Simulation summary

r2SCAN run on Mg7Ag2 [P-3m1] finished: mean Bader charge (Ag) = -2.99 e
r2SCAN+rVV10 shifted to the HSE06 gap run on AgIO2F2 [Cmcm] finished: refractive index at long wavelengths = 1.88, electronic permittivity = 3.53, refractive index at 589 nm = 1.93, birefringence at long wavelengths = 0.122, birefringence at 589 nm = 0.134, Abbe number = 24